First-principles data

Task: estimate the LDA result for Fe3GaTl2 (P4/mmm) (remark: without LO-TO splitting).
Answer: maximum zone-center phonon frequency (no LO-TO splitting) 252 cm^-1